Calculations on Nb2Ru in I4/mmm with r²SCAN yield a unit-cell edge length a of 3.202 angstrom, a lattice parameter c of 9.680 angstrom, a ρ_calc of 9.598 g cm⁻³, a mean NN distance of 2.761 angstrom and a smallest interatomic separation of 2.761 angstrom. Calculations on the neutral Br vacancy (4-fold site) in Rb2NaScBr6 in I4/m, tetragonal (30-atom cell, from the pure elements) with HSE (remark: doubtful: it includes the strain energy of another functional's geometry) yield an E_f of 3.74 eV. With MACE-MPA-0 (machine-learned potential), we obtain for NbCr in Pm-3m, cubic a bulk modulus B of 240 GPa. Calculations on a thin film exposing the (101) face of MgSc4Ag (about 13 Å thick) with EV93 yield a near-Fermi-level density of states (DOS, window half-width ≈ 0.2 eV) of 1.665 states/eV per atom. With r²SCAN, we obtain for the neutral Pd vacancy (next to 2 Fe, 8 Pd and 2 Ti) in Ti3FePd12 in P-6m2, hexagonal (48-atom cell) a cell spin magnetic moment of 14.32 μ_B and a largest local spin magnetic moment μ_spin of 3.602 μ_B. Calculations on the (110) surface of ScHfRuCo in P4mm (4.5 Å film) with HSE yield a near-Fermi-level density of states (DOS, window half-width ≈ 0.2 eV) of 0.292 states/eV per atom, a spin polarization P close to the Fermi level of -13.29 % and a largest local spin magnetic moment μ_spin of 1.727 μ_B. Calculations on CsAcS2(11-20) surface in R-3m, rhombohedral (11.1 Å film) with SevenNet-l3i5 (machine-learned potential) yield a surface energy σ of 0.47 J/m2. Calculations on the (111) surface of AuGa2 in Fm-3m (14.0 Å film) with LDA (remark: doubtful: it includes the strain energy of another functional's geometry) yield a surface energy σ of 0.87 J/m2. Calculations on the (001) surface of UTcC2 in Pnma (11.0 Å film) with r²SCAN yield a near-Fermi-level density of states (DOS, window half-width ≈ 0.2 eV) of 1.309 states/eV per atom. With r²SCAN, we obtain for a substitutional Re impurity at the W site in TiNbWAl5 in P4/mmm, tetragonal (1 in 4) a near-Fermi-level density of states (DOS, window half-width ≈ 0.4 eV) of 0.554 states/eV per atom. Calculations on a substitutional W impurity at the Nb site in NbMo7 in P4/mmm, tetragonal (1 in 4) with GGA-PBEsol yield a substitutional energy of 0.39 eV. With SOGGA, we obtain for V substituting for Pt (site 2 of 2) in Hf2Pt2Se3Te5 in P1 (1 in 4) (remark: doubtful: it includes the strain energy of another functional's geometry) a substitutional energy of 0.43 eV. Calculations on a 2D slab of ordered HfS1.2Se0.8 in C2/m, monoclinic (1 layer) with r²SCAN+D3(BJ) yield a direction-averaged hole mass mh (harmonic mean) of 0.233 m_0. With vdW-DF-cx, we obtain for MnSb2(111) surface in Pa-3, cubic (3.7 Å film) (remark: doubtful) a vacuum work function of 4.26 eV. Calculations on Fe4Pt3Pd2(001) surface in C2/m, monoclinic (15.3 Å film) with MACE-MPA-0 (machine-learned potential) yield a surface energy σ of 2.00 J/m2. With rev-vdW-DF2, we obtain for MnIrCl6 in C2, monoclinic a ΔEf of -0.86 eV/atom. Calculations on ZrNbW4 in F-43m with MS1 yield a near-Fermi-level density of states (DOS, window half-width ≈ 0.4 eV) of 0.586 states/eV per atom. With r²SCAN, we obtain for Cs2MgBrCl3 in Immm, orthorhombic a direction-averaged hole mass mh (harmonic mean) of 1.412 m_0, an arithmetic mean of the Voigt and Reuss shear moduli of 8.25 GPa, a Young's modulus (Voigt–Reuss–Hill average) of 21.73 GPa, a ΔE_mix vs. I4/mmm Cs2MgCl4 and I4/mmm Cs2MgBr4 of 17.82 meV atom⁻¹, a Poisson's ratio from the Hill-averaged bulk and shear moduli of 0.317 and a longitudinal sound velocity vl (polycrystalline) of 3.009 km s⁻¹. With r²SCAN+SOC, we obtain for the (110) surface of In2PBi in I-42d (6.7 Å film) a CBM depth below vacuum of 4.30 eV. With r²SCAN, we obtain for a (10-10) film of CrGe (about 12 Å thick, with Sn for the outermost Ge) (remark: doubtful) a magnetic moment of 0.49 Bohr magnetons per atom. Calculations on Ga2BAs2Sb(100) surface in Imm2, orthorhombic (5.8 Å film) with LDA yield a computed E_gap of 0.23 eV. Calculations on the (110) surface of Hf5Pd3 in P4/mmm (4.6 Å film) with GGA-PBEsol yield a surface energy σ of 1.88 J/m2. With HSE, we obtain for a substitutional Eu impurity at the La site in delafossite LaCuO2 (25% Eu) a computed ε(lowest unoccupied) − ε(highest occupied) of 2.313 eV, a cell spin magnetic moment of 6 μ_B and a largest local spin magnetic moment μ_spin of 5.994 μ_B. With BEEF-vdW, we obtain for a substitutional Nb impurity at the Ge site in Ga2GeO5 in Pnnm, orthorhombic (1 in 4) (remark: doubtful: the moment doesn't fit the electron count, so bands are partly filled on this k-mesh) a cell spin magnetic moment of 0.893 μ_B and a largest local spin magnetic moment μ_spin of 0.610 μ_B.